Simulation summary

1. Ti2Hf2C3N (R3m), under an applied pressure of 3 GPa: DFT-PBE lattice constant a 3.164 Å, lattice constant c 30.75 Å, density 9.394 g/cm³, mean distance to the nearest neighbour 2.206 Å, shortest distance from N to its first shell of neighbours 2.239 Å, longest distance from N to its first shell of neighbours 2.257 Å
2. HgAc4LiGe2 (R-3m): rev-vdW-DF2 density of states within about 0.2 eV of the Fermi level 0.985 states/eV per atom
3. V3CrCuO10 (C2/m): PBE+U formation energy -2.04 eV per atom
4. CoNi3Sn4 (R3): RPBE volume 17.0 Å³ per atom
5. PtRbCsI6 (F-43m), under biaxial strain of -2.4% in the (111) plane: DFT-PBEsol energy relative to the unstrained cell 4.252 meV/atom, mean in-plane stress, positive in tension -0.779 GPa
6. NiCoPtSi6 (I4mm): MS2 density of states within about 0.2 eV of the Fermi level 0.147 states/eV per atom
7. In4AsN3 (Cm): DFT-PBEsol formation energy 0.11 eV per atom
8. rutile titanium dioxide, -2.4% strain applied along the [001] axis: GW (G₀W₀@PBE) calculated smallest direct gap 3.199 eV [experiment: unstrained TiO2 (rutile, P42/mnm): smallest direct gap 3.2 eV]
9. Mo6Co7 (R-3m), +1.6% biaxial strain in the (0001) plane: SevenNet-l3i5 (machine-learned potential) energy relative to the unstrained cell 10.05 meV/atom, mean in-plane stress, positive in tension 7.709 GPa
10. MgCdZnS3 (P3m1): DFT-PBEsol lattice constant a 3.679 Å, lattice constant c 9.041 Å, density 4.673 g/cm³, mean distance to the nearest neighbour 2.577 Å
11. AlGaCu2O4 (P-3m1), -1% strain applied along the [0001] axis: revPBE+D3(BJ) calculated smallest direct gap 2.353 eV
12. BiSbTe3 (Immm): SevenNet-l3i5 (machine-learned potential) shear modulus (Hill average) 8.70 GPa, Young's modulus (Hill average) 24.33 GPa